Calculations on the first intermediate in the aqueous cleavage of the Si-N bond of Si(NH2)2(OH)-NHSiH3 (a cluster model of silicon nitride) by acid hydrolysis with H3O⁺ (no further explicit waters, etchant at 1 mol/L, associative path; at this point: adduct) with ωB97M-V/SMD//B3LYP-D4 yield a bond order (Wiberg) of the Si–N linkage to the departing fragment of 0.78, an IAO charge on the central Si atom of 1.81 e and a partial charge on the leaving nitrogen from intrinsic atomic orbital analysis of -1.19 e. With ωB97M-V//ωB97X-D3(BJ), we obtain for the reaction SiF3(OAc)⁺(g) → SiF2(OAc)⁺(g) + F(g) (remark: not checked against measurements) a fragmentation energy at 0 K of 2.62 eV. Calculations on the reaction CCO* → C2* + O* on Ru(0001) with r2SCAN+rVV10//rev-vdW-DF2 (remark: not checked against measurements) yield a reaction energy E_rxn, non-interacting separate adsorbates of -0.38 eV. With rev-vdW-DF2 on r2SCAN+rVV10 geometries, we obtain for one NO molecule in 7 at.% F-doped silica glass (SiOF) modeled as Si36F8O68 (site of lowest insertion energy in one supercell, nearest atom of the unperturbed glass 2.82 Å from its center, tightest contact O–F 2.89 Å) (remark: not checked against measurements; the glass is a bond-switching model; the search can miss sites where the gas takes an electron or reacts) an incorporation energy E_inc (free-gas reference, negative means bound) of -0.28 eV. With LAK + defect scattering theory, we obtain for a Si_{Ru} center in Ru2Si (Pnma, no. 62) (Wyckoff 4c site of Ru, shortest interatomic distance 2.44 Å (to Si)) (remark: not checked against measurements) an isotropic average of the dilute-limit defect resistivity per at.% of 59.6 μΩ cm per at.%. With DFT (r2SCAN), we obtain for an In atom (bonded to 5 O; to 6 O without the defect; 3.66 Å from the defect) at an O vacancy holding two H (charge +2; as one H on metal and a hydroxyl; the missing O was bonded to 2 In and 2 Zn; nearest metals Zn at 1.9 Å, In at 2.0 Å, In at 2.3 Å, Zn at 3.0 Å and Zn at 3.5 Å) in amorphous In-Zn oxide (In:Zn = 1:2) (remark: such values missed their lab check, which had only other elements; a learned potential made the glass) a ¹¹⁵In NMR quadrupolar coupling parameter C_Q of 355 MHz and a η (EFG) of 0.64. With r2SCAN+rVV10, we obtain for MgO(100) from a bare start, with 8.5 O per nm² substituted, each by 2 F (A = 1.41 nm² per surface cell) (remark: a rebuilt layer, which a real surface needn't reach) a vacuum-level shift ΔE_vac from the unmodified surface, with the slab-interior potential as reference of 1.59 eV. Calculations on dissociative ionization of gaseous BCl(OH2) into B(OH2) + Cl⁺ + 2 e⁻ by electron impact with ωB97M-V//ωB97X-D3(BJ) (remark: not checked against measurements) yield a thermochemical threshold at 0 K of 18.20 eV. With RPBE on rescaled r2SCAN geometries (VASP), we obtain for gallium on a scandium site at an antiphase domain boundary lying on (111) in Al3Sc (Pm-3m, no. 221) (1/2[1-10] translation across the fault plane) (remark: not checked against measurements; the reference site may not be converged) an E_seg at the site nearest the fault plane, negative for binding of -0.621 eV. With r2SCAN+rVV10, we obtain for the reaction Si-C + H2O → Si-OH + H-C of one molecule with one Si-C bond in amorphous organosilicate dielectric (SiCOH) with a CH2 bridge fraction of 0.25 (model composition Si32C16O48H32) (one site picked for a low-lying TS, d(Si–C) = 1.86 Å, attacked Si bound to 3 O + 1 C, leaving C to 2 H + 2 Si, ∠Si–C–X = 110°, 110°, 112°) (remark: this method missed its lab check on reaction energies; the glass is a bond-switching model) an energy change on reaction, starting from the free gas and the gas-free glass (negative when favoured) of -0.93 eV. Calculations on interstitial H near the interface of amorphous Al2O3 on amorphous InGa3Zn2O8 (4.0 Å into the amorphous InGa3Zn2O8 from interface 1, bonded to 1 O at charge +1, bonded to 1 Ga + 1 Zn at charge -1) with hybrid DFT (HSE06) (remark: one site in one model; a metastable level; the glass itself may hold the carrier; includes a wider rearrangement of the stack; this method missed its lab check) yield an E(0/-1) − E_V, with E_V of amorphous InGa3Zn2O8 of 0.80 eV, a trap depth below the conduction band of amorphous InGa3Zn2O8, 0/-1 transition of 2.06 eV, an E(0/-1) − E_V, with E_V of amorphous Al2O3 of 0.57 eV and a trap depth below the conduction band of amorphous Al2O3, 0/-1 transition of 4.87 eV. Calculations on a 6-atom Mo cluster on bare β-Mo2N(001) (lowest form found, unreacted with the surface) with RPBE (remark: the same calculation in r2SCAN+rVV10 missed its lab check; rests on an intact structure that is metastable against reacting with the surface) yield an E_frag (4 + 2 atoms, fragments adsorbed) of 1.55 eV and an E_frag (3 + 3 atoms, fragments adsorbed) of 2.13 eV. Calculations on an O atom (bonded to 3 Al at 1.75 to 1.83 Å; 2.4 Å from the defect's centre; 1.3 Å into the amorphous Al2O3 from the interface at the N face (000-1) of Al0.25Ga0.75N) at an O vacancy (charge 0; 2.9 Å into the amorphous Al2O3 from the interface at the N face (000-1) of Al0.25Ga0.75N) in a stack of Al2O3 layer on the (0001) surface of Al0.25Ga0.75N with r2SCAN ΔSCF on HSE06 geometries (remark: atoms' shifts narrowly missed their lab check; one small model of the interface; the glass has partly ordered) yield a ΔBE(O 1s) vs. the interior mean of defect-free amorphous Al2O3 of 0.60 eV. Calculations on (111) cleavage through a layer of substitutional Si on Al sites in Al (Fm-3m, no. 225) (Si coverage 3.63 atoms nm⁻² or 1 per 4 primitive 1×1 cells, no net cell charge, cleavage through a 2.30 Å interlayer gap) with PBEsol on rescaled r2SCAN geometries (remark: not checked against measurements) yield a relaxed work of separation W_sep (both surfaces combined) of 1.91 J m-2. Calculations on the gas-phase conversion of SiH3CH3 to SiH3Cl via protonolysis by HCl with release of CH4 with ωB97X-D3(BJ) yield an entropy of reaction at 298 K and 1 bar of -4.7 J/(mol K) and a zero-point energy correction to the reaction enthalpy of 8.1 kJ mol⁻¹. Calculations on a Pd_{i} center in β-Ga2O3 with G0W0@r2SCAN + r2SCAN relaxation energies (remark: a lower state may be missing; less sure for a partly filled d or f shell; an unsure finite-size correction; the host's gap may be too narrow; not converged with the cell's size; not checked against measurements) yield an E(2+/4+) - E_VBM of 1.21 eV. With ωB97M-V//ωB97X-D3(BJ), we obtain for gaseous MoBr3I (remark: the singlet is spin-contaminated, so the true gap may be twice this) a ΔE_ST (singlet minus triplet) of 33.6 kJ mol⁻¹. With r2SCAN-D4//PBE0-D3(BJ), we obtain for the gas-phase reaction Al(tfac)3 → Al(tfac)2 + tfac (tfac: trifluoroacetylacetonato) (remark: not checked against measurements; the program warned about an electronic state) a bond dissociation enthalpy at 298 K of 394.3 kJ mol⁻¹. Calculations on the reaction O-[C3H9Si]* + Ru(EtCp)(dmpd) → O-Ru(EtCp)* + [C3H9Si]dmpd (Ru(EtCp)(dmpd) = (2,4-dimethylpentadienyl)(ethylcyclopentadienyl)ruthenium) at a full inhibitor layer of (dimethylamino)trimethylsilane (bound by SiMe3(NMe2) + H* → SiC3H9* + C2H7N; 2.8 per nm²), less one molecule per cell, on a-SiO2 with an OH site density of 4.1 sites/nm² (1.45 nm² slab cell, gas phase at 10 Pa) with transition-state theory on HSE06-D3(BJ)//r2SCAN+rVV10 (remark: not checked against measurements; a higher saddle may lie on the way; from a constrained structure, not a true saddle; one patch of a glass that a learned potential made; the separated products may be too high; the slab has a lower form; with estimated vibrations) yield a log10 of the net rate per site in s⁻¹ at 150 °C, for this reaction in the absence of competing ones of -32.4, a log10 of the net rate per site in s⁻¹ at 250 °C, for this reaction in the absence of competing ones of -25.7 and a log10 of the net rate per site in s⁻¹ at 350 °C, for this reaction in the absence of competing ones of -21.2. With r2SCAN+rVV10, we obtain for wurtzite GaN containing 8.33 at.% boron relative to total cations ((0001) film, 0% epitaxial strain, one Ga44B4N48 SQS supercell) (remark: this method missed its lab check) an ε_∞,⊥ of 5.37 and an ion-clamped dielectric constant parallel to c of 5.55. With RPBE, we obtain for InP (F-43m, no. 216) (relaxed [100] tensile loading at a fixed hydrostatic pressure of 8 GPa, with the pressurized crystal as the stress and strain reference) (remark: past the first instability in r2SCAN) a true stress at 20% tensile strain of 15.1 GPa, a true stress at 22.5% tensile strain of 16.9 GPa, a true stress at 25% tensile strain of 18.5 GPa, a true stress at 27.5% tensile strain of 19.5 GPa, a true stress at 30% tensile strain of 20.0 GPa and a true stress at 32.5% tensile strain of 19.7 GPa. With RPBE, we obtain for NTi (Fm-3m, no. 225) (isotropic in-plane tensile strain, (111) orientation, out-of-plane lattice spacing optimized) (remark: past the first instability in r2SCAN) a mean in-plane Cauchy stress at a biaxial strain of 20% of 47.7 GPa. Calculations on a Br_{i} center in Ir (Fm-3m, no. 225) (most favorable position, Br 4-fold coordinated by Ir) with DFT (r2SCAN) yield a closest Br-Ir contact of 2.16 angstrom and a distance between the Br atom and the closest Ir site of the perfect lattice of 1.67 angstrom. Calculations on B-doped Si (Fd-3m, 3.9×10²⁰ cm⁻³, 0.781 at.% substitutional B) (periodic neutral impurities, r2SCAN lattice of the undoped host, spin-orbit coupling neglected) with DFT (r2SCAN) (remark: not checked against measurements) yield a band velocity at the Fermi surface normalized to the undoped band's (corrected for the dopant array's band folding) of 1, a Bloch spectral weight of the unfolded band at the Fermi level E_F of 99 %, a relative B weight in the band's Fermi-surface states of 1.3 % and a pre-doping band weight on the replaced atom at E_F of 0.8 %. Calculations on CaCu5-type Cu5Y (P6/mmm, no. 191) ((0001) single crystal, transport along [11-20], fully diffuse surface scattering (p = 0)) with r2SCAN + a Boltzmann size-effect model (remark: not checked against measurements; its bulk resistivity comes from a calculation that missed its lab check) yield a resistivity of a 5 nm wide square wire at 295 K of 30.8 micro-ohm cm, a resistivity of a 10 nm wide square wire at 295 K of 22.2 micro-ohm cm and a resistivity of a 20 nm wide square wire at 295 K of 17.2 micro-ohm cm. With ωB97X-D3(BJ), we obtain for the prereaction complex for the insertion ScCl3(g) + SiCl2(g) → Sc(SiCl3)Cl2(g) (calculated as a singlet) a ΔS with respect to the free reactants at 298 K and 1 bar of -162.0 J/(mol K), a Sc–Cl bond length (additional bond between the reactants) of 2.44 angstrom, a Sc-Cl Mayer bond order (extra bond between the reactants) of 0.59 and a Σq_Hirshfeld (atoms of reactant 1) of -0.07 e. With PBEsol (partly with r2SCAN force constants) + T-matrix and Boltzmann transport, we obtain for a Nb_{Ga} center in GaInO4Zn (R3m, no. 160) (ordered host, defect charge +2, defect density 1E20/cm³, carrier scattering of phonons omitted, direction-averaged) (remark: the same calculation in r2SCAN missed its lab check on dopants that give free carriers; the defect's scattering is probably a little low; the real, disordered material conducts heat much less well) a 200 K lattice thermal conductivity of 34.3 W m-1 K-1, a 400 K lattice thermal conductivity of 14.9 W m-1 K-1 and a 600 K lattice thermal conductivity of 9.48 W m-1 K-1. Calculations on Hf0.5Zr0.5O2 (polar orthorhombic, Pca2_1) co-doped with Al on 6.25% and Si on 3.12% of cation sites, with charge-compensating vacancies on 1.56% of the O sublattice (zero stress, single Zr15Hf14Al2SiO63 SQS, homogeneous polarization switching via Pbcm, O ions crossing the cation planes) with r2SCAN+rVV10 (remark: not checked against measurements; the polar phase is strongly distorted) yield a transition-state energy for polarization switching, relative to the initial polar state of 156.9 meV per formula unit, an energy of the switched state referenced to the as-built state, dopants staying on the same sites of 13.2 meV per formula unit and a spontaneous polarisation along c, taken as half the switched charge of 82.1 μC/cm². Calculations on ion-pair dissociation of gaseous CuI into Cu⁺ and I⁻ by electron impact with r2SCAN-D4//ωB97X-D3(BJ) (remark: not checked against measurements) yield a thermochemical threshold at 0 K of 8.11 eV. With r2SCAN with semicore states, we obtain for a Zn atom (bonded to 4 O at 1.89 to 2.05 Å) (the lower in coupling of 2 such) in a-Ga-Zn-O (cation ratio Ga:Zn = 1:2) (melt-quench model no. 1, without defects) (remark: such values missed their lab check; a learned potential made the glass) a QCC C_Q for Zn-67 of 26.2 MHz. Calculations on the gas-phase reaction Fe(C2Me2)(CO)4 → Fe(CO)4 + butyne (C2Me2: 2-butyne, butyne: 2-butyne) with CCSD(T)//PBE0-D3(BJ) (remark: a ground state's spin is unsure; a large T1 diagnostic) yield a bond dissociation enthalpy at 298 K of 148.5 kJ mol⁻¹. Calculations on the reaction MoH((CH3)3CN)2Cl* → Mo((CH3)3CN)2Cl* + H* on Mo(110) with harmonic transition-state theory on RPBE//rev-vdW-DF2 yield a log10 k_b (s⁻¹ per site, unit coverages) at 300 °C of 9.6.